DFT results

Task: estimate the r2SCAN result for K6Si2O7 (P21/c).
Answer: ωLO,max 998 cm^-1

Task: estimate the r2SCAN+rVV10 result for Ag2MgGeSe4 (I-4) (temperature: 300 K).
Answer: lattice thermal conductivity along the a axis 0.43 W/m·K, κph ∥ b 0.43 W/m·K and κL along c 0.39 W/m·K